Calculated properties

## K3RbCl4F4 in Amm2
HSE06 results
remark: doubtful: it includes the strain energy of another functional's geometry
enthalpy of mixing ΔH_mix from the I4/mmm end members RbClF and KClF: 3.888 meV atom⁻¹